DFT results

| formula | space group | system | functional | remark | result |
|---|---|---|---|---|---|
| otherwise H-covered 4H-SiC(0001) | - | reaction NH2* → NH* + H* (decomposition of an adsorbed fragment; the group's H moves to a surface Si atom that is two bonds from its site) at two neighbouring top atoms (Si-NH2 and bare Si), 0.98 nm² cell | r2SCAN+rVV10 | - | TS distance between the H and Si atoms that become bonded 1.67 angstrom; transition-state interatomic distance of the N–H bond broken in the reaction 1.63 angstrom; lower bound on the magnitude of the imaginary frequency at the transition state 1356 cm⁻¹ |
| gas-phase dissociation SeCl(NHMe) → Se(NHMe) + Cl | - | - | ωB97M-V//ωB97X-D3(BJ) | not checked against measurements | dissociation energy at 0 K 2.57 eV |
| reaction Ir(MeCp)* → Ir(cyclo[C(CH2)CHCHCHCH])* + H* on Ir(111) | - | - | harmonic transition-state theory on RPBE//rev-vdW-DF2 | the barrier may be too low, as DFT didn't follow the whole path | log10 of the forward rate constant in s⁻¹ at 200 °C 1.9; log10 of the forward rate constant in s⁻¹ at 300 °C 3.7; log10 of the forward rate constant in s⁻¹ at 400 °C 5.0; log10 of the backward rate constant in site⁻¹ s⁻¹ at 300 °C and unit coverages 8.0 |
| B2H6 adsorbed on amorphous Si3N4 with 4.3 NH2 and 4.3 NH per nm² | - | coverage 0.86 per nm², intact | HSE06-D3//r2SCAN+rVV10 | not checked against measurements; one small patch, and a learned potential made the glass; the surface is metastable, as it has a lower form; at best metastable, as a reacted form is lower in r2SCAN+rVV10 | adsorption energy, negative when adsorption is favourable -0.45 eV |
| TaSi2 | P6222 | Ni on Si's site | r2SCAN | - | relaxation volume in a 243-site supercell 0.1 Å^3; distance from the point-defect atom to the closest silicon atom 2.44 angstrom; Bader charge of the Ni defect atom -0.45 e |
| Ir(cyclo[CCH2CH2CHCHCH2CH2CH])(EtCp) adsorbed on Si-terminated IrSi(011) (axes b < a < c) | - | - | r2SCAN+rVV10//rev-vdW-DF2 | the same calculation in rev-vdW-DF2 missed its lab check | formation energy referenced to solid Ir and gas-phase CH4 and H2 14.95 eV |
| regular Si-O bond near the interface of SiO2 on Si0.75Ge0.25(001) strained to Si | - | 0.8 Å into the amorphous SiO2 from interface 1, total charge 0, reaction: Si-O + H2 → Si-H + H-O | r2SCAN+rVV10 | one path at one site in one model; not checked against measurements | relative energy of the initial state (zero: separated neutral site and H2 gas molecule) -0.12 eV; energy at the top of the minimum-energy path relative to the unreacted neutral site and isolated H2 2.95 eV; energy of the reaction-path end point relative to the neutral site and H2 at infinite separation 2.26 eV |
| α-quartz SiO2(0001) with 9.7 geminal silanols per nm² | - | N atom (in C8H25N4Zr; bonded to H, 2 C and Zr; donating an H bond to O) of reacted Zr(NMe2)4 (turned into C8H25N4Zr (with H from the slab, on O)), coverage 0.70 per nm² | r2SCAN ΔSCF on r2SCAN+rVV10 geometries | not checked against measurements; other products may be lower | N 1s XPS chemical shift referenced to nitrogen bonded to 2 C and Zr in gaseous tetrakis(dimethylamido)zirconium(IV) 2.35 eV; initial-state contribution to the N 1s core-level shift relative to N bonded to 2 C and Zr in gas-phase Zr(NMe2)4 2.35 eV; final-state (screening) part of the N 1s shift (relative to N bonded to 2 C and Zr in gaseous Zr(NMe2)4) 0.00 eV |